DFT results

Q: What does DFT-r2SCAN give for Tl2Te2Br in I4/mmm?
A: The density is 7.07 g/cm³, the energy above competing phases is 16 meV/atom, the cohesive energy is 2.50 eV/atom and the states at Fermi level is 0.19 per eV per atom.

Task: estimate the DFT-r2SCAN result for NbLi₅Si₂O₉ in #1.
Answer: density 2.88 g/cm³, energy above competing phases 111 meV/atom and cohesive energy 5.54 eV/atom

Q: What does DFT-r2SCAN give for beta-sodium azide?
A: The density is 1.88 g/cm³, the energy above competing phases is -18 meV/atom and the cohesive energy is 3.99 eV/atom.
As measured, it has a density of 1.846 g/cm³ (hexagonal, 293 K).

Task: estimate the DFT-r2SCAN result for ordered MnSe₀.₅S₀.₅ in #166.
Answer: density 4.95 g/cm³, energy above competing phases 50 meV/atom and cohesive energy 3.96 eV/atom

Task: estimate the DFT-r2SCAN result for SnTh₂Po in #166.
Answer: density 9.66 g/cm³, energy above competing phases 38 meV/atom, cohesive energy 5.10 eV/atom and states at Fermi level 0.62 per eV per atom

Task: estimate the DFT-r2SCAN result for MgHg(SCN)4 in I-4.
Answer: density 2.66 g/cm³ and cohesive energy 4.61 eV/atom

Task: estimate the DFT-r2SCAN result for Ba3Sr in P63/mmc.
Answer: density 3.23 g/cm³

Task: estimate the r²SCAN+rVV10 result for AgTlSe in #64.
Answer: density 8.67 g/cm³, energy above competing phases 5 meV/atom and cohesive energy 3.04 eV/atom
Experimentally, AgTlSe (TiNiSi type, Pnma) has a density of 8.93 g/cm³ (X-ray diffraction).

Q: What does r²SCAN+rVV10 give for BiPbAu in #107?
A: The density is 13.08 g/cm³, the energy above competing phases is 82 meV/atom, the cohesive energy is 3.12 eV/atom and the states at Fermi level is 0.37 per eV per atom.

Q: What does r²SCAN+rVV10 give for NH₄BF₄ in #216?
A: The density is 1.49 g/cm³, the energy above competing phases is 90 meV/atom and the cohesive energy is 4.22 eV/atom.
Experimentally, NH4BF4 (phase not stated) has a density of 1.871 g/cm³ (288 K, orthorhombic).

Q: What does DFT-r2SCAN give for CuAgBaGeS₄ in #82?
A: The density is 4.70 g/cm³ and the cohesive energy is 4.00 eV/atom.

Task: estimate the DFT-PBEsol result for Mo₂ZnLi₂N₄ in #186.
Answer: density 6.36 g/cm³ and states at Fermi level 0.01 per eV per atom

Task: estimate the DFT-r2SCAN result for Li3MgPd2Ge2 in R3m.
Answer: density 5.83 g/cm³, energy above competing phases 3 meV/atom, cohesive energy 3.34 eV/atom and states at Fermi level 0.31 per eV per atom

Q: What does r²SCAN+rVV10 give for TlPdKP₂ in #11?
A: The density is 5.46 g/cm³ and the cohesive energy is 3.26 eV/atom.

Task: estimate the DFT-r2SCAN result for Sc2O2Se in P-3m1.
Answer: density 4.66 g/cm³, energy above competing phases 11 meV/atom and cohesive energy 6.46 eV/atom

Q: What does DFT-r2SCAN give for BaMgSbH in P4/nmm?
A: The density is 4.56 g/cm³ and the cohesive energy is 3.04 eV/atom.

Q: What does DFT-r2SCAN give for Nb2Zn3Ga3 in R-3m?
A: The density is 8.13 g/cm³, the cohesive energy is 3.51 eV/atom and the states at Fermi level is 0.294 per eV per atom.

Q: What does r²SCAN+rVV10 give for KNbN2 in R-3m?
A: The density is 4.89 g/cm³, the energy above competing phases is 79 meV/atom and the cohesive energy is 5.27 eV/atom.

Q: What does DFT-r2SCAN give for SnCa₂Sr₂S₅ in #5?
A: The density is 3.48 g/cm³, the energy above competing phases is 42 meV/atom and the cohesive energy is 4.61 eV/atom.

Task: estimate the r²SCAN+rVV10 result for SrSnSe2 in Pm.
Answer: density 5.14 g/cm³ and cohesive energy 4.12 eV/atom

Task: estimate the r²SCAN+rVV10 result for In₅CaN₂ in #166.
Answer: density 6.70 g/cm³, energy above competing phases 27 meV/atom, cohesive energy 3.50 eV/atom and states at Fermi level 0.16 per eV per atom

Task: estimate the DFT-r2SCAN result for BeLiP in #129.
Answer: density 1.99 g/cm³, energy above competing phases -127 meV/atom and cohesive energy 3.59 eV/atom
In experiments on it, the density is 1.98 g/cm³ (anti-PbFCl type).

Q: What does r²SCAN+rVV10 give for W₄P₄Se₅S₆ in #143?
A: The density is 5.36 g/cm³, the energy above competing phases is 38 meV/atom and the cohesive energy is 4.72 eV/atom.

Task: estimate the DFT-r2SCAN result for ZnPtSb in #216.
Answer: density 10.69 g/cm³, cohesive energy 3.70 eV/atom and states at Fermi level 0.326 per eV per atom

Q: What does DFT-r2SCAN give for CaPO₃F (calcium phosphorofluoridate) in #9?
A: The density is 3.20 g/cm³ and the cohesive energy is 5.52 eV/atom.

Q: What does r²SCAN+rVV10 give for Y₂O₆ in #167?
A: The density is 5.00 g/cm³ and the cohesive energy is 5.55 eV/atom.

Task: estimate the DFT-r2SCAN result for BiP3O9 in P21/c.
Answer: density 4.31 g/cm³, energy above competing phases -6 meV/atom and cohesive energy 5.09 eV/atom

Task: estimate the r²SCAN+rVV10 result for NbC₂O₄ in #38.
Answer: density 2.78 g/cm³ and cohesive energy 6.41 eV/atom

Q: What does DFT-r2SCAN give for ordered Hf₀.₅Ti₀.₅N in #166?
A: The density is 9.94 g/cm³, the energy above competing phases is 35 meV/atom and the states at Fermi level is 0.39 per eV per atom.

Task: estimate the DFT-r2SCAN result for Ti₈ZnCa₇O₂₄ in #146.
Answer: density 4.12 g/cm³ and cohesive energy 6.36 eV/atom

Task: estimate the r²SCAN+rVV10 result for AuRbO₂ in #63.
Answer: density 6.34 g/cm³ and cohesive energy 3.48 eV/atom
When AuRbO2 (Cmcm) is measured, the density is 6.2 g/cm³ (KCuO2 type, X-ray diffraction).

Task: estimate the r²SCAN+rVV10 result for alpha-KHF2 in I4/mcm.
Answer: density 2.51 g/cm³, energy above competing phases -47 meV/atom and cohesive energy 3.72 eV/atom
In the lab, it shows a density of 2.37 g/cm³ (tetragonal, 298 K).